First-principles data

r2SCAN+rVV10 run on clean α-Al2O3(0001) surface, ligand transfer O* + TiF4 → O-TiF3* + F*, which hands F to a top Al atom (originally bonded to 3 O), 1.37 nm² supercell finished: Bader charge of the reacting O atom at the transition state = -1.57 e, Bader charge of the reacting Al atom at the transition state = 2.59 e, Bader charge of the reacting Ti atom at the transition state = 2.40 e, Bader charge of the reacting F atom at the transition state = -0.87 e